Crystal	Method	Remark	Result
TiN (001)/Re-ended ReB$_{2}$ (0001) (rhenium diboride structure) interface	r2SCAN+rVV10	-	ideal work of separation 2.75 J m⁻²; interfacial work of adhesion (bounded above by 2γ of the metal) 2.75 J m⁻²; equilibrium contact angle 57 degrees; separation between the metal and substrate slabs 2.20 Å
tetragonal PrOBr (001) with a cubic Th (100) overlayer	r2SCAN+rVV10	this method failed a lab check: work of separation	ideal work of separation 0.47 J m⁻²
Im-3m Ta(110) on Pnma GeS(100)	r2SCAN+rVV10	this method failed a lab check: work of separation	ideal work of separation 3.23 J m⁻²
cubic Bi$_{2}$Ir$_{2}$O$_{7}$ (111) with a hexagonal Hf$_{2}$S (0001) overlayer	r2SCAN+rVV10	-	ideal work of separation 4.70 J m⁻²; shortest interatomic distance across the interface 2.08 Å; contact potential V$_{c}$ 0.37 eV
cubic Si (110) with a cubic CoSb$_{3}$ (110) overlayer	r2SCAN+rVV10	-	ideal work of separation 1.89 J m⁻²; shortest interatomic distance across the interface 2.14 Å; interfacial dipole -0.53 eV
P42/nmc ZrO2(101) on R-3m Ca2PI(0001)	r2SCAN+rVV10	-	ideal work of separation 0.21 J m⁻²; shortest interatomic distance across the interface 3.14 Å; interfacial dipole 0.50 eV
tetragonal TaO$_{2}$ (100) with a TaN (11-20) [P-6m2] overlayer	r2SCAN+rVV10	-	ideal work of separation 4.98 J m⁻²; shortest interatomic distance across the interface 2.11 Å; contact potential V$_{c}$ 0.29 eV
monoclinic NbAs$_{2}$ (20-1) with a trigonal PtTe$_{2}$ (0001) overlayer	r2SCAN+rVV10	-	ideal work of separation 0.68 J m⁻²; shortest interatomic distance across the interface 2.72 Å; contact potential V$_{c}$ -0.61 eV